Computed values

Within HSE06, PbLuCuSe2S [Pnma] is found to have a theoretical Eg of 1.93 eV.